Simulation summary

- Zr3O2(11-23) (R-3c, no. 167): RPBE adsorption energy of H by RPBE -1.00 eV